Calculated properties

According to r2SCAN, moly disilicide (No. 139) (C11b structure, [100] tension at a constant hydrostatic pressure of 4 GPa, other stress components relaxed, stress and strain relative to the hydrostatic state) has a strain enthalpy (at 1% tensile strain) of 1.6 meV/atom, a strain enthalpy (at 2.5% tensile strain) of 9.9 meV/atom, a strain enthalpy (at 5% tensile strain) of 37.9 meV/atom, a strain enthalpy (at 7.5% tensile strain) of 81.5 meV/atom, a strain enthalpy (at 10% tensile strain) of 138.5 meV/atom and a strain enthalpy (at 12.5% tensile strain) of 206.5 meV/atom.
According to r2SCAN, tantalum(III) nitride (No. 187) (WC structure, uniaxial tensile stress along [0001] superimposed on a constant 4 GPa hydrostatic pressure, stress and strain measured from the pressurized state) has a strain enthalpy (at 1% tensile strain) of 2.7 meV/atom, a strain enthalpy (at 2.5% tensile strain) of 16.5 meV/atom, a strain enthalpy (at 5% tensile strain) of 63.4 meV/atom, a strain enthalpy (at 7.5% tensile strain) of 137.2 meV/atom, a strain enthalpy (at 10% tensile strain) of 234.8 meV/atom and a strain enthalpy (at 12.5% tensile strain) of 353.4 meV/atom.
At the r2SCAN level, indium monophosphide (No. 216) (uniaxial tension along [100] superimposed on a constant hydrostatic pressure of 8 GPa, other stress components relaxed, stress and strain relative to the hydrostatic state) (remark: past the first instability in r2SCAN) shows a strain enthalpy (at 20% tensile strain) of 208.3 meV/atom, a strain enthalpy (at 22.5% tensile strain) of 266.7 meV/atom, a strain enthalpy (at 25% tensile strain) of 331.4 meV/atom, a strain enthalpy (at 27.5% tensile strain) of 400.7 meV/atom, a strain enthalpy (at 30% tensile strain) of 472.4 meV/atom and a strain enthalpy (at 32.5% tensile strain) of 544.8 meV/atom.
According to r2SCAN, copper (No. 225) (uniaxial tension along [100] superimposed on a constant hydrostatic pressure of 4 GPa, other stress components relaxed, stress and strain relative to the hydrostatic state) has a strain enthalpy (at 1% tensile strain) of 0.3 meV/atom, a strain enthalpy (at 2.5% tensile strain) of 2.1 meV/atom, a strain enthalpy (at 5% tensile strain) of 8.7 meV/atom and a strain enthalpy (at 7.5% tensile strain) of 20.1 meV/atom.
At the r2SCAN level, elemental tantalum (No. 229) (uniaxial tension along [111] superimposed on a constant hydrostatic pressure of 4 GPa, other stress components relaxed, stress and strain relative to the hydrostatic state) (remark: the structure may change to another form before the highest stress; past the first instability in r2SCAN) shows a strain enthalpy (at 37.5% tensile strain) of 759.4 meV/atom, a strain enthalpy (at 40% tensile strain) of 833.4 meV/atom and a strain enthalpy (at 42.5% tensile strain) of 903.7 meV/atom.
At the r2SCAN level, nickel monoaluminide (No. 221) (uniaxial tension along [100] superimposed on a constant hydrostatic pressure of 4 GPa, other stress components relaxed, stress and strain relative to the hydrostatic state) (remark: past the first instability in r2SCAN) shows a strain enthalpy (at 40% tensile strain) of 352.1 meV/atom, a strain enthalpy (at 42.5% tensile strain) of 404.8 meV/atom, a strain enthalpy (at 45% tensile strain) of 461.3 meV/atom, a strain enthalpy (at 47.5% tensile strain) of 520.9 meV/atom, a strain enthalpy (at 50% tensile strain) of 583.3 meV/atom and a strain enthalpy (at 52.5% tensile strain) of 647.8 meV/atom.
According to r2SCAN, gallium monoarsenide (No. 216) ((111)[11-2] shear superimposed on a constant hydrostatic tensile stress of 2 GPa, other stress components relaxed, stress and strain relative to the hydrostatic state) has a strain enthalpy (at 1.4% shear strain) of 0.6 meV/atom, a strain enthalpy (at 3.5% shear strain) of 3.4 meV/atom, a strain enthalpy (at 7% shear strain) of 12.9 meV/atom, a strain enthalpy (at 10.5% shear strain) of 28.1 meV/atom, a strain enthalpy (at 14% shear strain) of 48.0 meV/atom and a strain enthalpy (at 17.5% shear strain) of 72.2 meV/atom.
At the r2SCAN level, carbon (No. 227) (stretched along [100] with all other stress components relaxed to a constant 2 GPa hydrostatic tension, stress and strain in excess of their hydrostatic values) shows a strain enthalpy (at 1% tensile strain) of 1.9 meV/atom, a strain enthalpy (at 2.5% tensile strain) of 11.6 meV/atom, a strain enthalpy (at 5% tensile strain) of 46.0 meV/atom, a strain enthalpy (at 7.5% tensile strain) of 101.6 meV/atom, a strain enthalpy (at 10% tensile strain) of 177.2 meV/atom and a strain enthalpy (at 12.5% tensile strain) of 271.2 meV/atom.